Computed values

1. monoclinic C₄H₁₀Cl₄O₂W in #9: r2SCAN+rVV10 site moments (W) 1.00 μB